First-principles data

compound, symmetry, expt., theory, result
RuFeCu4, Pmmm, -, PBEsol, crystal density 9.637 g/cc; average nearest-neighbor distance ⟨d_NN⟩ 2.480 angstrom; a 2.480 angstrom; unit-cell parameter b 3.670 angstrom; c 7.784 angstrom; mean distance between the copper site and the 12 closest atoms 2.556 angstrom
rhombohedral Ba3As2O8, R-3m, "density 5.6 g/cm³ (trigonal), a = 5.774, c = 21.204 Å (trigonal)", HSE06, crystal density 5.539 g/cc; average nearest-neighbor distance ⟨d_NN⟩ 1.912 angstrom; a 5.810 angstrom; c 21.22 angstrom; mean distance between the arsenic site and the 4 closest atoms 1.697 angstrom
rhombohedral InTlF6, R-3, -, r2SCAN, crystal density 5.993 g/cc; average nearest-neighbor distance ⟨d_NN⟩ 2.095 angstrom; a 5.241 angstrom; c 15.14 angstrom; mean distance between the indium site and the 6 closest atoms 2.084 angstrom
monoclinic KVTe2O8, C2/m, -, r2SCAN, crystal density 4.071 g/cc; average nearest-neighbor distance ⟨d_NN⟩ 1.935 angstrom; a 8.682 angstrom; unit-cell parameter b 5.691 angstrom; c 7.824 angstrom; β angle of the conventional unit cell 92.71 deg
cubic AlPd3, Pm-3m, -, PBEsol, crystal density 10.08 g/cc; average nearest-neighbor distance ⟨d_NN⟩ 2.722 angstrom; a 3.850 angstrom; mean distance between the aluminum site and the 12 closest atoms 2.722 angstrom
MoIrCo6, P4/mmm, -, PBEsol, crystal density 11.93 g/cc; average nearest-neighbor distance ⟨d_NN⟩ 2.505 angstrom; a 3.550 angstrom; c 7.088 angstrom; mean distance between the molybdenum site and the 12 closest atoms 2.506 angstrom
tetragonal CaPb4Se5, I4/m, -, HSE06, crystal density 7.268 g/cc; average nearest-neighbor distance ⟨d_NN⟩ 3.014 angstrom; a 9.690 angstrom; c 6.149 angstrom; mean distance between the selenium site and the 6 closest atoms 3.068 angstrom
triclinic HfTiV2Se2Te6, P1, -, r²SCAN+D3(BJ), crystal density 6.623 g/cc; average nearest-neighbor distance ⟨d_NN⟩ 2.627 angstrom; a 7.417 angstrom; unit-cell parameter b 7.425 angstrom; c 7.495 angstrom; mean distance between the vanadium site and the 6 closest atoms 2.684 angstrom
FeNi3Si2, P-6m2, -, r2SCAN, crystal density 7.352 g/cc; average nearest-neighbor distance ⟨d_NN⟩ 2.321 angstrom; a 3.919 angstrom; c 4.892 angstrom; mean distance between the iron site and the 11 closest atoms 2.466 angstrom
rhombohedral In2Pb5, R-3m, -, PBEsol, crystal density 10.37 g/cc; average nearest-neighbor distance ⟨d_NN⟩ 3.292 angstrom; a 5.485 angstrom; c 23.33 angstrom; first-shell ⟨d⟩ at the Pb site 3.440 angstrom
In5B2N5P2, R3m, -, r²SCAN+rVV10, crystal density 6.024 g/cc; average nearest-neighbor distance ⟨d_NN⟩ 2.035 angstrom; a 3.124 angstrom; c 71.18 angstrom
tetragonal La2AsBi, P4/mmm, -, r2SCAN, crystal density 6.981 g/cc; average nearest-neighbor distance ⟨d_NN⟩ 3.220 angstrom